Simulation summary

When Li substituting for Mo in A15 Mo3Ge (Pm-3n) (1 in 24) is calculated with WC (remark: doubtful: it includes the strain energy of another functional's geometry), the energy of substitution is 0.68 eV.